| crystal | symmetry | case | measured | method | remark | surface formation energy [J m⁻²] |
|---|---|---|---|---|---|---|
| Ti-Nb-Cu compound TiNbCu2 | P2/m | (0 0 1) face, film thickness 8.8 Å | - | PET-OMat-S (machine-learned potential) | - | 1.89 |
| MnP-type NiSi | Pnma | (001) surface, 11.0 Å film | - | RPBE | doubtful: it includes the strain energy of another functional's geometry | 1.86 |
| ordered W0.6Mo0.4(1 1 0) surface | C2/m | film thickness 12.6 Å | - | DFT (PBEsol) | - | 3.63 |
| CSi3(11-20) surface | P3m1 | film thickness 8.4 Å | - | DFT (PBE) | doubtful: it includes the strain energy of another functional's geometry | 0.56 |
| CsCl-type CaCd(1 1 0) surface | - | film thickness 10.7 Å | - | DFT (PBEsol) | - | 0.71 |
| In-Bi compound InBi | P4/nmm | (0 0 1) face, film thickness 9.7 Å | - | DFT (PBEsol) | - | 0.29 |
| Ag-Al compound AgAl3 | C2/m | (0 0 1) face, film thickness 4.8 Å | - | DFT-LDA | doubtful: it includes the strain energy of another functional's geometry | 0.94 |
| Pd-Ni compound Pd5Ni | P-3m1 | (10-10) face, film thickness 7.2 Å | - | MEAM (force field) | - | 1.62 |
| 2H-ScCuO2 | P63/mmc | (11-20) surface, 6.5 Å film | - | PET-MAD-S 1.6 (machine-learned potential) | - | 1.20 |
| V | Im-3m | (110) surface, 8.4 Å film | V (bcc, Im-3m): mean surface energy = 2.5 J/m² | DFT (PBEsol) | - | 2.67 |
| ordered W0.8Mo0.2(1 0 0) surface | C2/m | film thickness 12.9 Å | - | DFT (PBEsol) | - | 3.79 |
| Ru-Rh-Co compound Ru2RhCo2 | R3m | (11-20) face, film thickness 6.5 Å | - | PET-OMat-S (machine-learned potential) | - | 2.45 |
| calcium magnesium hydride (CaMgH4) | P2_1/m | (1 0 0) face, film thickness 5.8 Å | - | SCAN | doubtful: it includes the strain energy of another functional's geometry | 0.83 |
| MgHfTiO5 | C2/m | (100) surface, 10.0 Å film | - | PBEsol+U | doubtful: it includes the strain energy of another functional's geometry | 1.45 |
| ordered Hf0.5Ti0.5Si2(0 1 0) surface | Amm2 | film thickness 7.2 Å | - | RPBE | doubtful: it includes the strain energy of another functional's geometry | 1.83 |
| yttrium scandium aluminum nitride (YScAlN3) | P3m1 | (11-20) face, film thickness 6.4 Å | - | r2SCAN meta-GGA | doubtful: it includes the strain energy of another functional's geometry | 2.00 |